DFT results

aluminum antimonate (AlSbO4) (No. 65) by DFT (r2SCAN) => magnitude of the Sb quadrupole coupling constant 138 MHz, maximum antimony nuclear quadrupole resonance (NQR) frequency 38.1 MHz
LaMnGe3 (No. 194) by DFT (r2SCAN) => magnitude of the Mn quadrupole coupling constant 11.7 MHz, maximum manganese nuclear quadrupole resonance (NQR) frequency 3.50 MHz, EFG Vzz (Ge) -2.14 ×10²¹ V/m², η of the EFG at Ge 0.95, magnitude of the Ge quadrupole coupling constant 10.1 MHz, maximum germanium nuclear quadrupole resonance (NQR) frequency 1.56 MHz
CaLaFeVO6 (No. 7) by r²SCAN+U => magnitude of the V quadrupole coupling constant 6.54 MHz, maximum vanadium nuclear quadrupole resonance (NQR) frequency 1.40 MHz
Mg2Rh5Ge (Pbam) by DFT (r2SCAN) => magnitude of the Ge quadrupole coupling constant 18.4 MHz, maximum germanium nuclear quadrupole resonance (NQR) frequency 3.03 MHz
MnGa2Br6Cl2 (No. 12) by r²SCAN+U+rVV10 => magnitude of the Ga quadrupole coupling constant 18.0 MHz, maximum gallium nuclear quadrupole resonance (NQR) frequency 9.04 MHz, EFG Vzz (Cl) 16.9 ×10²¹ V/m², η of the EFG at Cl 0.32, magnitude of the Cl quadrupole coupling constant 33.4 MHz, maximum chlorine nuclear quadrupole resonance (NQR) frequency 17.0 MHz
Sc2Rh3In (No. 123) by DFT (r2SCAN) => magnitude of the In quadrupole coupling constant 73.8 MHz, maximum indium nuclear quadrupole resonance (NQR) frequency 12.3 MHz
Ba2Pt4ZnAs3 (No. 115) by DFT (r2SCAN) => magnitude of the Zn quadrupole coupling constant 10.2 MHz, maximum zinc nuclear quadrupole resonance (NQR) frequency 3.06 MHz
Ba2Ca2Sb2O (No. 139) by r²SCAN+rVV10 => magnitude of the Ca quadrupole coupling constant 3.44 MHz, maximum calcium nuclear quadrupole resonance (NQR) frequency 0.737 MHz, EFG Vzz (Sb) 2.62 ×10²¹ V/m², η of the EFG at Sb 0.00, magnitude of the Sb quadrupole coupling constant 34.4 MHz, maximum antimony nuclear quadrupole resonance (NQR) frequency 10.3 MHz